According to r²SCAN, CSi3Ti4 (Pm-3m, No. 221) has an E_form of -0.31 eV per atom.
At the r²SCAN level, Ag2At6HgLi3 (P31m, No. 157) (same cell size and shape as Li3Ag2AuAt6) shows a mean nearest-neighbour distance of 2.864 angstrom and a mean Hg-site bond distance (CN = 4) of 3.148 angstrom.